{"compound": "ilmenite-type CaSnO₃", "system": "Cu_Ca, 1 of 8 replaced", "method": "r²SCAN", "remark": "doubtful: the run may have ended in a false, metastable or unconverged electronic or spin state", "substitution energy [eV]": 6.66}
{"compound": "YSi₃", "space_group": "I4/mmm", "system": "Ta_Y (site 1 of 2), 1 of 8 replaced", "method": "PBEsol", "substitution energy [eV]": 2.23}